First-principles data

DFT-PBEsol run on tetragonal AgCdCuGeSe4 [I-4] finished: C44 = 26.87 GPa, Poisson's ratio νH in the Hill approximation = 0.359, polycrystalline longitudinal elastic wave velocity vl = 3.868 km s⁻¹, shear sound speed (polycrystalline) = 1.815 km s⁻¹, Debye characteristic temperature from elastic data = 210.7 K
PBEsol+D3 run on monoclinic LaNaS4Sr2 [P2/m] finished: volume per atom = 25.3 A^3/atom
TASK run on tetragonal AgKO4S [I-4] finished: conduction-band effective mass = 0.76 m_e
DFT-PBEsol run on tetragonal Al2GaN3 [I4/mmm], at p = 20 GPa finished: volume per atom = 8.1 A^3/atom
AK13 run on tetragonal Hf2O8PbZr [I-4] (remark: doubtful) finished: orientationally averaged effective hole mass (harmonic average) = 3.509 m_e
DFT-HSE06 run on Y2PtCd [Fm-3m] (remark: doubtful: it includes the strain energy of another functional's geometry) finished: E_f = -0.83 eV per atom
DFT-HSE06 run on orthorhombic N3TaZn2 [Cmc21] finished: E_f = -0.58 eV per atom
DFT-PBEsol run on tetragonal ordered CaMnSn0.75Ge0.25 [I4mm] (remark: not the ground state) finished: C13 = 36.66 GPa, C33 = 74.00 GPa, C44 = 26.54 GPa, maximum local spin moment = 3.321 μB, Poisson's ratio νH in the Hill approximation = 0.273, polycrystalline longitudinal elastic wave velocity vl = 4.125 km s⁻¹
PET-OMat-S (machine-learned potential) run on trigonal HfN4Nb2V [P3m1] finished: K0 = 293 GPa
DFT-PBEsol run on rhombohedral Ag2Ir2Ni [R-3m] finished: lowest zone-centre optic mode frequency (negative when imaginary) = 52.44 1/cm
DFT-PBEsol run on Ti3Zr3Au2 [R32], on the lattice of Ti3Nb3Au2 finished: electrical resistivity at 300 K = 32.9 μΩ cm
DFT-PBEsol run on orthorhombic CsFr3H4Pt2 [Amm2], +3% biaxial strain parallel to (100), zero out-of-plane strain finished: lowest zone-centre optic mode frequency (negative when imaginary) = 14.31 1/cm
revTPSS run on monoclinic BeMgPbSnTe4 [P2/m] (remark: doubtful: it includes the strain energy of another functional's geometry) finished: E_f = -0.33 eV per atom
optB88-vdW run on monoclinic BrH4IRb6 [C2/m], same cell size and shape as Cs6H4IBr finished: calculated band gap Eg = 3.00 eV
DFT-r2SCAN run on orthorhombic As4In5N [Imm2] finished: volume per atom = 25.4 A^3/atom
WC run on cubic CoMn [Pm-3m] finished: total magnetic moment per atom = 2.00 Bohr magnetons per atom
r2SCAN+rVV10 run on trigonal O5STi3 [P31m] (remark: doubtful: it includes the strain energy of another functional's geometry) finished: E_f = -2.95 eV per atom
DFT-PBEsol run on cubic Al3Co4Si [Im-3m] finished: K0 = 205 GPa
DFT-HSE06 run on tetragonal CuMnZn6 [P4/mmm], +2% biaxial strain parallel to (001), zero out-of-plane strain finished: total magnetic moment per atom = 0.49 Bohr magnetons per atom
DFT (LDA) run on rhombohedral AuCs3Rb2Sb2 [R-3m] (remark: doubtful: it includes the strain energy of another functional's geometry) finished: E_f = -0.50 eV per atom
PET-OMat-S+D3(BJ) (machine-learned potential) run on Hg4STe3 [Cm] finished: E_f = -0.09 eV per atom
DFT-r2SCAN run on trigonal CdF6RbSc [P312] (remark: without LO-TO splitting) finished: ω_max(Γ) = 481 1/cm
DFT-HSE06 run on tetragonal BaGa2In2 [I4/mmm], (110) in-plane biaxial strain of +3.6% finished: volume per atom = 27.5 A^3/atom
DFT-PBEsol run on tetragonal BaN2Zr [I-42d] finished: mean electronic dielectric constant ε∞ = 6.993, mean long-wavelength refractive index = 2.644, Δn (ne − no) = -0.152